- H_O in low-density a-InGaZnO4 (4.75 g/cm³), mean across sites: HSE06 (relaxed in HSE06) (remark: a learned potential made the glass; not checked against measurements; leaves out levels buried in the valence band, so may be too shallow; some of its traps are shallow in r2SCAN, and may ionise in a larger cell) EKS − E_CBM for the filled defect level, q = -1 -0.90 eV
- an O vacancy in amorphous Ga-Zn oxide (Ga:Zn = 1:1), mean over 6 sites with 1 Ga + 3 Zn around the O site: HSE06 (remark: a learned potential made the glass; probably too shallow; leaves out levels buried in the valence band) EKS − E_CBM for the filled defect level, q = 0 -1.96 eV
- vacant O site in amorphous In–Ga–Zn oxide (In:Ga:Zn = 5:1:3), mean across 4 O positions with 2 In/1 Ga/1 Zn coordination: HSE06 (remark: a learned potential made the glass; probably too shallow; leaves out levels buried in the valence band; some of its traps are shallow in r2SCAN, and may ionise in a larger cell) EKS − E_CBM for the filled defect level, q = 0 -1.07 eV
- vacant O site in amorphous In–Ga–Zn oxide (In:Ga:Zn = 3:2:1), mean across sites: r²SCAN (remark: a learned potential made the glass; probably too shallow; leaves out levels buried in the valence band, so may be too shallow; some of its traps are shallow in r2SCAN, and may ionise in a larger cell) EKS − E_CBM for the filled defect level, q = 0 -0.55 eV
- hydrogen-occupied oxygen vacancy (one H) in a-In-Ga-Zn-O, metal atomic ratio In:Ga:Zn = 1:1:2, average, 4 sites, each with 2 In + 2 Zn around it: HSE06 (remark: a learned potential made the glass; not checked against measurements; leaves out levels buried in the valence band; some of its traps are shallow in r2SCAN, and may ionise in a larger cell) EKS − E_CBM for the filled defect level, q = -1 -0.93 eV
- interstitial H in amorphous In-Ga-Zn oxide (In:Ga:Zn = 1:2:1), mean over sites: HSE06 (relaxed in HSE06) (remark: a learned potential made the glass; not checked against measurements; leaves out levels buried in the valence band, so may be too shallow; some of its traps are shallow in r2SCAN, and may ionise in a larger cell) filled Kohn-Sham defect level relative to the conduction band minimum (charge -1, as a hydroxyl beside two trapped electrons) -1.23 eV
- V_O+H complex in a-InZnO with In:Zn = 2:1, mean across sites: DD-PBE0 (remark: a learned potential made the glass; not checked against measurements; leaves out levels buried in the valence band, so may be too shallow; some of its traps are shallow in r2SCAN, and may ionise in a larger cell) EKS − E_CBM for the filled defect level, q = -1 -1.11 eV
- a-In-Ga-Zn-O (In:Ga:Zn = 1:3:2) containing an H_i defect, mean across sites: HSE06 (relaxed in HSE06) (remark: a learned potential made the glass; not checked against measurements; leaves out levels buried in the valence band, so may be too shallow; some of its traps are shallow in r2SCAN, and may ionise in a larger cell) filled Kohn-Sham defect level relative to the conduction band minimum (charge -1, as a hydroxyl beside two trapped electrons) -1.35 eV
- oxygen vacancy in amorphous indium–zinc oxide (In:Zn atomic ratio 1:3), mean across sites: HSE06 (relaxed in HSE06) (remark: a learned potential made the glass; probably too shallow; leaves out levels buried in the valence band, so may be too shallow; some of its traps are shallow in r2SCAN, and may ionise in a larger cell) EKS − E_CBM for the filled defect level, q = 0 -0.93 eV
- oxygen vacancy in amorphous gallium–zinc oxide (Ga:Zn atomic ratio 1:2), average of 4 O sites with 4 nearest-neighbor Zn: HSE06 (remark: a learned potential made the glass; probably too shallow; leaves out levels buried in the valence band) EKS − E_CBM for the filled defect level, q = 0 -1.62 eV
- amorphous indium gallium oxide (In:Ga = 3:1 in atomic ratio) with interstitial hydrogen, mean across sites: HISS (remark: a learned potential made the glass; not checked against measurements; leaves out levels buried in the valence band, so may be too shallow; some of its traps are shallow in r2SCAN, and may ionise in a larger cell) filled Kohn-Sham defect level relative to the conduction band minimum (charge -1, as a hydroxyl beside two trapped electrons) -1.14 eV
- oxygen vacancy in amorphous indium–zinc oxide (In:Zn atomic ratio 5:1), average of 7 O sites with 3 nearest-neighbor In: HSE06 (remark: a learned potential made the glass; probably too shallow; leaves out levels buried in the valence band; some of its traps are shallow in r2SCAN, and may ionise in a larger cell) EKS − E_CBM for the filled defect level, q = 0 -0.88 eV